{"formula": "a-InGaZnO (In:Ga:Zn = 1:3:6)", "case": "O atom (bonded to 1 Ga and 2 Zn at 1.83 to 1.94 Å), pristine structure from quench run 1", "xc": "r²SCAN with semicore states", "remark": "such values missed their lab check; a learned potential made the glass; the sign means little, as η is near 1", "oxygen-17 quadrupolar coupling C_Q [MHz]": -4.54}
{"formula": "amorphous In-Ga-Zn oxide (In:Ga:Zn = 3:1:2)", "case": "O atom (neighbours Ga at 1.87 Å (which has 4 O), Zn at 2.19 Å (4 O), In at 2.31 Å (5 O), In at 2.35 Å (5 O); 2.79 Å from the defect) at an O vacancy (charge +2; the missing O was bonded to 3 In and 1 Zn; nearest metals In at 2.4 Å, In at 2.4 Å, In at 2.4 Å, Zn at 2.9 Å and In at 3.2 Å)", "xc": "LAK on r²SCAN geometries", "remark": "such values missed their lab check; a learned potential made the glass; the sign means little, as η is near 1", "oxygen-17 quadrupolar coupling C_Q [MHz]": 3.73, "quadrupolar asymmetry": 0.99}
{"formula": "a-InGaZnO (In:Ga:Zn = 4:1:1)", "case": "O atom (bonded to 2 In and 1 Ga; 3.12 Å from the defect) at an O vacancy holding one H (charge +1; as H on metal; the missing O was bonded to 3 In and 1 Ga; nearest metals In at 2.2 Å, In at 2.2 Å, In at 2.3 Å, Ga at 2.4 Å and In at 3.1 Å)", "xc": "LAK on r²SCAN geometries", "remark": "such values missed their lab check; a learned potential made the glass", "oxygen-17 quadrupolar coupling C_Q [MHz]": 4.61}
{"formula": "amorphous indium gallium oxide with an atomic In:Ga ratio of 1:5", "case": "O atom (bonded to 3 Ga; 1.92 Å from the defect) at an O vacancy (charge +2; the missing O was bonded to 3 Ga; nearest metals Ga at 1.7 Å, Ga at 2.1 Å, Ga at 2.2 Å, Ga at 2.4 Å and Ga at 3.2 Å)", "xc": "LAK on r²SCAN geometries", "remark": "such values missed their lab check; a learned potential made the glass", "oxygen-17 quadrupolar coupling C_Q [MHz]": -2.53}